First-principles data

1. ferroelectric TaLiO3, F in an interstitial position: DD-RSH-CAM (+3/+2) charge transition level above the VBM 2.26 eV, (+3/+2) charge transition level below the CBM 4.43 eV, (+2/+1) charge transition level above the VBM 2.31 eV, (+2/+1) charge transition level below the CBM 4.37 eV, (+1/-1) charge transition level above the VBM 3.29 eV, (+1/-1) charge transition level below the CBM 3.39 eV
2. YBO2Se in Cmc21, Er on Y's site: r²SCAN with HSE06 band edges (remark: 4f levels left out) (+1/0) charge transition level above the VBM 0.06 eV, (+1/0) charge transition level below the CBM 3.22 eV
3. 3R-WSe2, Br incorporated on the Se sublattice, Wyckoff site 3a, x = 0, y = 0, z = 0.42: r²SCAN+rVV10 with HSE06 band edges (+1/0) charge transition level above the VBM 1.36 eV, (+1/0) charge transition level below the CBM 0.18 eV
4. chalcopyrite GaCuTe2, antisite Cu on the Ga sublattice: r²SCAN+rVV10 with HSE06 band edges (remark: further charges may be stable) (0/-1) charge transition level above the VBM 0.11 eV, (0/-1) charge transition level below the CBM 1.28 eV, (-1/-2) charge transition level above the VBM 0.41 eV, (-1/-2) charge transition level below the CBM 0.98 eV
5. beta-Ga2O3, Hf incorporated on the Ga sublattice, Wyckoff site 4i, x = 0.34, y = 0, z = 0.19: HSE06 (remark: further charges may be stable) (+1/0) charge transition level above the VBM 4.18 eV, (+1/0) charge transition level below the CBM 0.03 eV
6. HfZrO4 in Pc, Ta on Hf's site next to a vacancy of Hf, an ordered alloy: r2SCAN (remark: Ta_Hf–v_Hf(-4) may not be converged; Ta_Hf–v_Hf(-5) may not be converged) (-4/-5) charge transition level above the VBM 4.61 eV
7. TiBaO3 in #20, N incorporated on the O sublattice, on the 8c site with fractional coordinates (0.25, 0.08, 0.08): HSE06 (remark: further charges may be stable) (+3/+2) charge transition level above the VBM 1.07 eV, (+3/+2) charge transition level below the CBM 2.53 eV, (+2/-1) charge transition level above the VBM 1.57 eV, (+2/-1) charge transition level below the CBM 2.03 eV
8. sulvanite VCu3S4 in #215, antisite vanadium on the Cu sublattice: r²SCAN with HSE06 band edges (+1/0) charge transition level above the VBM 0.86 eV, (+1/0) charge transition level below the CBM 1.18 eV, (0/-1) charge transition level above the VBM 1.72 eV, (0/-1) charge transition level below the CBM 0.32 eV
9. YSc3Se6 in P21/m, Mn on Sc's site, site 2e at 0.71 0.25 0.98: r²SCAN with HSE06 band edges (+1/0) charge transition level above the VBM 0.19 eV, (+1/0) charge transition level below the CBM 0.98 eV
10. Bi2ZnBa2 in #72, H in an interstitial position: HSE06 (remark: further charges may be stable) (+1/-1) charge transition level above the VBM 0.07 eV, (+1/-1) charge transition level below the CBM 0.48 eV
11. ferroelectric orthorhombic HfO2, Cd incorporated on the Hf sublattice: HSE06 (remark: further charges may be stable) (0/-2) charge transition level above the VBM 1.04 eV, (0/-2) charge transition level below the CBM 5.05 eV
12. zinc-blende GaP in #216, defect pair of H in an interstitial position and H in an interstitial position: HSE06 (remark: at or just beyond a band edge in HSE06) (+2/0) charge transition level above the VBM 0.00 eV, (+2/0) charge transition level below the CBM 2.24 eV
13. enstatite (MgSiO3), F incorporated on the O sublattice, on the 8c site with fractional coordinates (0.19, 0.57, 0.98): HSE06 (+1/-1) charge transition level above the VBM 5.60 eV, (+1/-1) charge transition level below the CBM 1.17 eV
14. ScAl3N4 in Cm, O on N's site, site 2a at 0.56 0 0.25: r²SCAN with HSE06 band edges (remark: further charges may be stable) (+1/0) charge transition level above the VBM 3.92 eV, (+1/0) charge transition level below the CBM 1.11 eV
15. CoP2 in #14, O incorporated on the P sublattice, 4e site (0.34, 0.63, 0.13): r²SCAN with HSE06 band edges (+1/0) charge transition level above the VBM 0.54 eV, (+1/0) charge transition level below the CBM 0.23 eV
16. beta-Ga2Se3 in Cc, Ga vacancy, site 4a at 0 0.09 0: r²SCAN with HSE06 band edges (+1/-1) charge transition level above the VBM 0.32 eV, (+1/-1) charge transition level below the CBM 1.79 eV, (-1/-2) charge transition level above the VBM 1.51 eV, (-1/-2) charge transition level below the CBM 0.60 eV, (-2/-3) charge transition level above the VBM 1.72 eV, (-2/-3) charge transition level below the CBM 0.39 eV
17. CaGa2As2 in R-3m, Ge on As's site: r²SCAN with HSE06 band edges (remark: Its formation energy is below zero at every Fermi level, so either the crystal takes up this defect in bulk, or a competing phase that would limit it isn't listed) (0/-1) charge transition level above the VBM 0.01 eV, (0/-1) charge transition level below the CBM 0.39 eV
18. BaAg2GeSe4 in I222, interstitial H: r²SCAN+rVV10 with HSE06 band edges (+1/0) charge transition level above the VBM 0.00 eV, (+1/0) charge transition level below the CBM 0.92 eV, (0/-1) charge transition level above the VBM 0.04 eV, (0/-1) charge transition level below the CBM 0.89 eV
19. příbramite (CuSbSe2), Se-site vacancy, on the 4c site with fractional coordinates (0.12, 0.25, 0.32): DD-RSH-CAM (remark: further charges may be stable) (+2/0) charge transition level above the VBM 0.59 eV, (+2/0) charge transition level below the CBM 0.72 eV
20. SnSrO3 in #63, Ni incorporated on the Sn sublattice: HSE06 (0/-1) charge transition level above the VBM 1.58 eV, (0/-1) charge transition level below the CBM 2.54 eV, (-1/-2) charge transition level above the VBM 2.08 eV, (-1/-2) charge transition level below the CBM 2.05 eV
21. TlCdN3O6 in #146, native O interstitial: HSE06 (0/-1) charge transition level above the VBM 1.21 eV, (0/-1) charge transition level below the CBM 2.65 eV, (-1/-2) charge transition level above the VBM 3.50 eV, (-1/-2) charge transition level below the CBM 0.35 eV
22. AlGa3P4 in #121, Mg incorporated on the Al sublattice: HSE06 (0/-1) charge transition level above the VBM 0.07 eV, (0/-1) charge transition level below the CBM 2.22 eV
23. rutile SnO2 in #136, defect pair of Zn incorporated on the Sn sublattice and Zn incorporated on the Sn sublattice: r2SCAN (remark: the host may rearrange around Zn_Sn–Zn_Sn(-1); the host may rearrange around Zn_Sn–Zn_Sn(-2)) (-1/-2) charge transition level above the VBM 0.82 eV
24. CuAu-type GaInAs2, defect pair of an As-site vacancy and Sn incorporated on the In sublattice, modeled as an ordered alloy: r2SCAN (+2/0) charge transition level above the VBM 0.32 eV